Computed values

bare monoclinic HfO2(001), C atom (bonded to H and 2 C; one of 3 alike) of intact adsorbed pyridine, coverage 0.95 per nm²
functional: HSE06 ΔSCF on r²SCAN+rVV10 geometries
remark: not checked against measurements; the surface is metastable, as it has a lower form; a bond of the surface opens
C 1s core-electron binding-energy shift relative to C bonded to H and 2 C in pyridine vapor, mean over 3 such atoms: 0.35 eV

bare β-Si3N4 (0001) surface, C atom (bonded to H, O and 2 C; one of 4 alike) of intact adsorbed Ti(OiPr)4, coverage = 0.67/nm2
functional: PBEsol ΔSCF on r²SCAN+rVV10 geometries
remark: not checked against measurements; the surface is metastable, as it has a lower form
core-level C 1s binding-energy shift (relative to C bonded to H, O and 2 C in gaseous Ti(OiPr)4): 0.63 eV

α-cristobalite SiO2 (101) with silanol number αOH = 4.9 nm⁻² (single silanols), C atom (in C5H7NiO2; bonded to 3 H and C; one of 2 alike) of the adsorbed product of the step O-H* + Ni(acac)2 → O-Ni(acac)* + Hacac, coverage = 0.61/nm2
functional: HSE06 ΔSCF on r²SCAN+rVV10 geometries
remark: not checked against measurements; the product may have lower forms
core-level C 1s binding-energy shift (relative to C bonded to 3 H and C in gaseous Ni(acac)2): 0.22 eV

hydroxylated α-Al2O3(0001), with 15.3 bridging OH per nm², C atom (bonded to H, 2 C and Mg; one of 2 alike) of intact adsorbed Mg(EtCp)2, coverage 0.73 per nm²
functional: r²SCAN ΔSCF on r²SCAN+rVV10 geometries
remark: not checked against measurements; partly dissociated, with a bond stretched by over 18%
core-level C 1s binding-energy shift (relative to C bonded to H, 2 C and Mg in gaseous Mg(EtCp)2, C-C 1.42 Å, C-Mg 2.32 Å): -3.17 eV
initial-state part of the C 1s shift (relative to C bonded to H, 2 C and Mg in gaseous Mg(EtCp)2, C-C 1.42 Å, C-Mg 2.32 Å): -2.26 eV
final-state (screening) part of the C 1s shift (relative to C bonded to H, 2 C and Mg in gaseous Mg(EtCp)2, C-C 1.42 Å, C-Mg 2.32 Å): -0.91 eV